Calculated properties

formula & symmetry & system & method & remark & result \\
\hline
La$_3$O$_4$At & P4/mmm & lanthanum-site yttrium (4-fold site), 1 in 12 & DFT-r2SCAN & - & lattice constant a 4.145 Å; lattice constant c 9.890 Å; mean distance from the doped site to its 4 nearest neighbours 2.191 Å; change in volume per atom -0.990 % \\
Y2TeSe & P63/mmc & (11-20) surface, 10.2 Å film & DFT-r2SCAN & doubtful: it includes the strain energy of another functional's geometry & surface energy 0.93 J/m² \\
IrNi$_3$ & P4/mmm & iridium-site indium, 1 in 8 & DFT-PBEsol & - & substitution energy 0.13 eV \\
BaPt4Al6 & P-6m2 & neutral Al vacancy (12-fold site), 33-atom cell & DFT-r2SCAN & - & density of states within about 0.4 eV of the Fermi level 0.365 states/eV per atom \\
Rh$_4$Cu$_5$ & I4/mmm & neutral interstitial nitrogen atom, 27-atom cell, Rh-rich & PET-OMat-S (machine-learned potential) & - & formation energy 1.11 eV \\
LaIrSbO$_6$ & P312 & - & DFT-HSE06 & - & density of states within about 0.4 eV of the Fermi level 0.031 states/eV per atom; spin polarisation near the Fermi level -85.53 %; largest spin moment on one atom 0.618 μB \\
Zr$_8$Pd$_5$Pt$_3$Sn$_2$Ge$_2$Si$_4$ & Cm & - & DFT-HSE06 & - & density 8.338 g/cm³; mean distance to the nearest neighbour 2.620 Å; lattice constant a 15.08 Å; lattice constant b 8.690 Å; lattice constant c 8.716 Å; β of the conventional cell 125.2 ° \\
Hf$_5$C$_4$N (100) & I4/m & 10.9 Å film & HSE03 & - & calculated band gap 0.00 eV \\